Computed values

Q: What does r²SCAN give for a vacant O site with H and F introduced, near the interface of amorphous Al2O3 on amorphous SiO2 (1.2 Å into the amorphous Al2O3 from interface 1) (remark: one site in one model; includes a wider rearrangement of the stack; the same calculation in HSE06 missed its lab check)?
A: The Et − Ev (+2/0), a-Al2O3 is 1.73 eV.